DFT results

## SrGaAsO (P6₃mc), wavelength: 589
HSE06 with independent particles results
α_HSE06(589 nm): 0 per μm
HSE06 high-frequency dielectric constant in the independent-particle approximation: 6.41